Within HSEsol, K2CdSbH(010) (P21/m) (slab thickness = 9.6 Å) is found to have a calculated direct band gap of 1.953 eV.
Within DFT-LDA, Pb_Ag in RbKAg2Te2 (P-3m1) (1 out of 8) (remark: doubtful: the moment doesn't fit the electron count, so bands are partly filled on this k-mesh) is found to have a net spin magnetization integrated over the cell of 0.719 μ_B and a maximum site-projected spin moment of 0.172 μ_B.